With r²SCAN+U, we obtain for CoSnO3 (R-3) a me* of 0.29 mₑ. With DFT (r2SCAN), we obtain for NaFeAlH6 (P312) a me* of 1.10 mₑ.